Calculations on NiTiSi2 (space group P4/mmm) with PET-OMat-S (machine-learned potential) yield a Voigt–Reuss–Hill shear modulus of 51.48 GPa, an E_Hill of 138.0 GPa, a c11 of 188.1 GPa, a c12 of 138.7 GPa, a c13 of 107.6 GPa and a c33 of 214.1 GPa. With RPBE, we obtain for GaP (space group Pa-3) a Voigt–Reuss–Hill shear modulus of 50.02 GPa, an E_Hill of 120.5 GPa, a c11 of 134.1 GPa, a c12 of 34.70 GPa and a c44 of 50.24 GPa. Measurements on GaP (F-43m) find a shear modulus of 56.5 GPa and a Young's modulus of 140 GPa. With PBEsol, we obtain for GaAlBi2 (space group P-4m2) (remark: doubtful) a Voigt–Reuss–Hill shear modulus of 18.61 GPa, an E_Hill of 48.70 GPa, a c11 of 73.41 GPa, a c12 of 20.31 GPa, a c13 of 33.72 GPa and a c33 of 59.20 GPa. Calculations on MgBe2P2 (space group P-3m1) with rSCAN yield a Voigt–Reuss–Hill shear modulus of 64.98 GPa, an E_Hill of 158.7 GPa, a c11 of 210.8 GPa, a c12 of 44.50 GPa and a c13 of 37.63 GPa. Calculations on AlGaInP3 (space group P63mc) with PET-OMat-S (machine-learned potential) yield a Voigt–Reuss–Hill shear modulus of 39.82 GPa, an E_Hill of 100.5 GPa, a c11 of 125.2 GPa, a c12 of 46.96 GPa, a c13 of 34.34 GPa and a c33 of 150.7 GPa. With PET-OMAD-S (machine-learned potential), we obtain for NbAs (space group I41md) a Voigt–Reuss–Hill shear modulus of 75.48 GPa, an E_Hill of 194.8 GPa, a c11 of 242.3 GPa, a c12 of 146.3 GPa, a c13 of 110.3 GPa and a c33 of 195.9 GPa. Calculations on Mo3NbN4 (space group C2/m) with PET-OMAD-S (machine-learned potential) yield a Voigt–Reuss–Hill shear modulus of 205.3 GPa and an E_Hill of 509.3 GPa. Calculations on Sn8AgAu (space group C222) with PET-OMat-S (machine-learned potential) yield a Voigt–Reuss–Hill shear modulus of 7.58 GPa and an E_Hill of 21.63 GPa. With SevenNet-0+D3(BJ) (machine-learned potential), we obtain for InScYN3 (space group Cmmm) a Voigt–Reuss–Hill shear modulus of 90.44 GPa, an E_Hill of 233.2 GPa, a maximum zone-centre vibrational frequency of the computational cell of 548.0 cm-1, a configurational energy (I4mm ordering taken as zero) of -11.81 meV/atom, a Hill-averaged Poisson ratio of 0.289 and an aggregate compressional wave velocity VP of 7.008 km s⁻¹. With PET-MAD-S 1.6 (machine-learned potential), we obtain for ordered AlSb0.25As0.75 (space group P-43m) a Voigt–Reuss–Hill shear modulus of 36.72 GPa, an E_Hill of 91.89 GPa, a c11 of 94.63 GPa, a c12 of 45.03 GPa, a c44 of 47.77 GPa and a Hill-averaged Poisson ratio of 0.251. With PET-OMat-S (machine-learned potential), we obtain for TiNiAl2 (space group Pmn21) a Voigt–Reuss–Hill shear modulus of 48.45 GPa and an E_Hill of 128.7 GPa. With MACE-MPA-0+D3(BJ) (machine-learned potential), we obtain for ordered GaTe0.5Se0.5 (space group P3m1) a Voigt–Reuss–Hill shear modulus of 18.70 GPa, an E_Hill of 46.77 GPa, a c11 of 72.22 GPa, a c12 of 22.39 GPa, a c13 of 14.37 GPa and a c33 of 44.44 GPa. Calculations on IrCoRuSi6 (space group I4mm) with MACE-MPA-0 (machine-learned potential) yield a Voigt–Reuss–Hill shear modulus of 30.68 GPa, an E_Hill of 86.85 GPa, a c11 of 207.1 GPa, a c12 of 131.4 GPa, a c13 of 168.1 GPa and a c33 of 210.3 GPa. With PET-MAD-S 1.6+D3(BJ) (machine-learned potential), we obtain for ordered GaSe0.75S0.25 (space group P-6m2) a Voigt–Reuss–Hill shear modulus of 21.02 GPa, an E_Hill of 52.72 GPa, a c11 of 105.1 GPa, a c12 of 29.16 GPa, a c13 of 11.03 GPa and a c33 of 44.25 GPa. With PBE, we obtain for AlIn2As3 (space group I-4m2) a Voigt–Reuss–Hill shear modulus of 29.24 GPa, an E_Hill of 74.35 GPa, a c11 of 99.94 GPa, a c12 of 22.61 GPa, a c13 of 40.94 GPa and a c33 of 79.21 GPa. Calculations on L12 Pt3Fe with EAM (force field) (remark: not the ground state) yield a Voigt–Reuss–Hill shear modulus of 78.42 GPa, an E_Hill of 214.8 GPa, a c11 of 346.4 GPa, a c12 of 239.4 GPa and a c44 of 101.3 GPa.